First-principles data

| compound | symmetry | theory | result |
|---|---|---|---|
| Na5CmO5 | C2/m | HSE06 | computed least direct gap 0.60 eV |
| Fr3AuS2 | R-3c, rhombohedral | HSE06 | computed least direct gap 2.65 eV; computed band gap with spin-orbit coupling 2.60 eV; computed least direct gap with spin-orbit coupling 2.60 eV |